Computed values

* Ca5Ir3S6O6 (P-62m, hexagonal): vdW-DF-cx (remark: doubtful: it includes the strain energy of another functional's geometry) energy of mixing from Ca5Ir3O12 and Ca5Ir3S12 in the P-62m structure 311.3 meV/atom